crystal, space group, system, method, remark, result
NiSc₅Mg₄(101) surface, #123, 12.6 Å film, r2SCAN, -, surface formation energy 1.2 J/m2
Ge₂TeS₂, #9, "neutral Te vacancy defect, 30-atom cell, from the pure elements", r²SCAN+D3(BJ)-ATM+SOC, doubtful: it includes the strain energy of another functional's geometry, formation energy E_f 1.0 eV